1. Mg4Pd2AgAu [R-3m]: r2SCAN meta-GGA formation energy -0.56 eV/atom
2. tetragonal perovskite SrCrO3: r2SCAN+U formation energy -2.62 eV/atom
3. La3As2O7Cl [P42/mnm]: r2SCAN meta-GGA formation energy -2.88 eV/atom
4. BaSrAuGe2Si [Fmmm]: r2SCAN meta-GGA formation energy -0.69 eV/atom
5. Sc2Mo4Al3C3 [Cmcm]: r2SCAN meta-GGA formation energy -0.46 eV/atom
6. Hf2NbSb [P4/mmm]: r2SCAN meta-GGA formation energy -0.38 eV/atom
7. Ge [I4/mmm]: r2SCAN meta-GGA formation energy 0.10 eV/atom
8. VCrPt6 [P-6m2]: r2SCAN meta-GGA formation energy -0.38 eV/atom
9. C11H9N3 [P-1]: r2SCAN+rVV10 formation energy 0.09 eV/atom
10. La8PtP3Te4 [R-3m]: r2SCAN+rVV10 formation energy -1.79 eV/atom
11. RbCdScS3 [P21/m]: r2SCAN+rVV10 formation energy -1.54 eV/atom
12. Bi6MnSe10 [R-3m]: r2SCAN+rVV10 formation energy -0.49 eV/atom
13. Ba6MgAl2 [Immm]: r2SCAN meta-GGA formation energy -0.08 eV/atom
14. Sc8Ru2In [Imm2]: r2SCAN meta-GGA formation energy -0.37 eV/atom
15. BaSrTiSe4 [P21/m]: r2SCAN+rVV10 formation energy -1.93 eV/atom
16. BaCa2Cu [Cmcm]: r2SCAN meta-GGA formation energy 0.02 eV/atom
17. RbKSiTe3 [P-1]: r2SCAN+rVV10 formation energy -0.78 eV/atom
18. C10H8FNO4 [P-1]: r2SCAN+rVV10 formation energy -0.25 eV/atom
19. Ca2Ag4Zn3Al [P-4m2]: r2SCAN meta-GGA formation energy -0.21 eV/atom
20. Cs2YPuO6 [Fm-3m]: r2SCAN meta-GGA formation energy -2.64 eV/atom
21. SrY2F8 [C2]: r2SCAN meta-GGA formation energy -4.37 eV/atom
22. Cu15Nb2V3S20 [P-42m]: r2SCAN meta-GGA formation energy -0.71 eV/atom
23. V2Ni9As [P4/mmm]: r2SCAN meta-GGA formation energy -0.16 eV/atom
24. C16H22O14P4Pr2 [P-1]: r2SCAN+rVV10 formation energy -1.03 eV/atom
25. Sr3PbH2 [Cmcm]: r2SCAN+rVV10 formation energy -0.70 eV/atom
26. Sc2CuGe [P21/m]: r2SCAN meta-GGA formation energy -0.62 eV/atom
27. U2Pu3NbN6 [C2/m]: r2SCAN meta-GGA formation energy -1.56 eV/atom
28. CdMnBr4 [P2/m]: r2SCAN+U+rVV10 formation energy -1.15 eV/atom
29. Tl4MgU3Te8 [R-3m]: r2SCAN+rVV10 formation energy -0.81 eV/atom
30. Ba3Sr3As4P2 [P-62m]: r2SCAN+rVV10 formation energy -1.26 eV/atom
31. SrCu2S2 [I4/mmm]: r2SCAN meta-GGA formation energy -1.06 eV/atom
32. Zr2N2Se [P-3m1]: r2SCAN meta-GGA formation energy -1.88 eV/atom